First-principles data

At the HSE06 hybrid DFT level, a Fe-for-Pd substitution (site 1 of 7) in Au$_3$Pd$_{13}$ [Amm2, #38] (1 in every 26 substituted) (remark: doubtful) shows a total spin moment m$_s$ of the cell of 11.86 μ_B. According to PBEsol+SOC, Re substituting for Sn in Cu2ZnSnSe4 [I-42m] (1 in 5) (remark: doubtful: the moment doesn't fit the electron count, so bands are partly filled on this k-mesh) has a total spin moment m$_s$ of the cell of 1.16 μ_B, a largest local magnetic moment (spin contribution) of 0.652 μ_B and a maximum absolute local orbital moment of 0.088 μ_B. According to HSE06 hybrid DFT, the Fe$_4$NiPt(110) surface [Pmmm, #47] (slab thickness = 8.3 Å) has a work function Φ of 4.79 eV. At the PET-OMat-S (machine-learned potential) level, CaCo$_2$GeSi [I4mm, #107] shows a Voigt–Reuss–Hill shear modulus of 66.36 GPa, a Young's modulus (Voigt–Reuss–Hill average) of 163.0 GPa, an elastic stiffness constant C$_{11}$ of 190.7 GPa, an elastic stiffness constant C$_{12}$ of 61.64 GPa, an elastic stiffness constant C$_{13}$ of 62.18 GPa and an elastic stiffness constant C$_{33}$ of 151.4 GPa. According to MS0, Y2Sc3AlN6 [C2] has a calculated largest eigenvalue gap in the neighborhood of the Fermi level of 0.849 eV and a calculated electronic gap between occupied and empty levels of 0.849 eV. At the HSE06 hybrid DFT level, the (010) surface of BaScAuS3 [P21/m] (9.8 Å film) shows an ionization energy of 5.47 eV. At the r2SCAN+SOC level, Nb2WMo3 [Cmmm] shows a volume of 16.4 Å³/atom. According to DFT (PBEsol), a neutral V-on-Ge antisite in V6WGe [Pm-3] (32-atom cell) has a DOS within ~0.4 eV of E$_F$ of 1.007 states/eV per atom. At the DFT (PBEsol) level, a Zr-for-Sr substitution in Pt$_2$SrZn$_3$ [P6/mmm, #191] (1 in every 6 substituted) shows a substitution energy of 0.46 eV. At the mBEEF level, the (100) surface of Pd4Ge [Cmmm] (4.0 Å film) (remark: doubtful) shows a DOS within ~0.2 eV of E$_F$ of 0.534 states/eV per atom. According to PBEsol+DMFT, C$_3$Hf$_2$Nb$_4$ [C2/m, #12] has a largest long-lived d-shell local moment in the paramagnetic state of 0.058 μ_B, a max. d-shell μ$_{inst}$ of 1.687 μ_B and a m*/m$_{band}$ of 1.055. At the HLE17 level, Cd$_2$InO$_6$Sb [R3, #146] shows a calculated largest eigenvalue gap in the neighborhood of the Fermi level of 1.472 eV and a calculated electronic gap between occupied and empty levels of 1.472 eV.